Calculated properties

PET-OMat-S (machine-learned potential) gives AlB2P3 (P3m1) a volume of 14.5 Å^3/atom.

DFT (r2SCAN) predicts that SrAl2Ga2S7 (P-1) has a highest zone-center phonon frequency of the computed cell of 510.0 1/cm and a mixing enthalpy with respect to C2/c SrGa4S7 and C2/c SrAl4S7 of 1.996 meV atom⁻¹.